Q: What does HSE06 give for Sn3Si2Ge [Imm2] (-1.5% biaxial strain in the (001) plane)?
A: The calculated band gap is 0.72 eV.

Task: estimate the rVV10 result for Zr$_{4}$Te$_{4}$SSe$_{3}$ [Cm].
Answer: elastic Debye temperature 198.3 K

Task: estimate the SevenNet-0 (machine-learned potential) result for ZrTi$_{3}$Co$_{4}$Si$_{4}$ [I4mm] (remark: doubtful: it relaxed to a cell whose proportions differ from the given one's by over 8%).
Answer: transverse speed of sound in a polycrystal 2.444 km/s and elastic Debye temperature 342.9 K

Q: What does r²SCAN+SOC give for TaSiP [P4/nmm]?
A: The volume is 15.1 Å³ per atom.

Task: estimate the PBEsol result for IrCo7 [Fm-3m] (on the lattice of IrRh7).
Answer: lowest optical phonon at the zone centre (negative if imaginary) -63.66 cm⁻¹

Q: What does HSE03 give for RuCoNiAl$_{3}$ [P4mm] (-1% biaxial strain in the (110) plane)?
A: The volume is 11.9 Å³ per atom.

Q: What does r²SCAN give for RbSrBi [P4/nmm]?
A: The calculated band gap is 1.12 eV.

Q: What does rVV10 give for Pt$_{5}$S$_{3}$Se$_{5}$Te$_{2}$ [P3m1] (at 6 GPa)?
A: The volume is 19.9 Å³ per atom.

Task: estimate the PBEsol result for SrGa$_{4}$S$_{7}$ [C2/c].
Answer: calculated band gap 1.76 eV

Q: What does HSE06 give for FeTaO4 [F222]?
A: The net magnetic moment is 0.00 μB per atom.

Q: What does WC give for MnSc2O [R3m]?
A: The density of states within about 0.2 eV of the Fermi level is 0.710 states/eV per atom, the mean Fermi velocity is 2.609 10⁵ m/s, the spin polarisation near the Fermi level is -22.01 % and the largest spin moment on one atom is 3.313 μB.

Task: estimate the rVV10 result for ZnI$_{2}$ [P$\bar{3}$m1] (on the lattice of ZnAt2).
Answer: lowest optical phonon at the zone centre (negative if imaginary) 40.25 cm⁻¹